{"compound": "Σ3 (110)/(114)[1-10] asymmetric tilt grain boundary in fcc Ag", "method": "DFT (r2SCAN)", "shortest Ag–Ag interatomic distance [Å]": 2.79}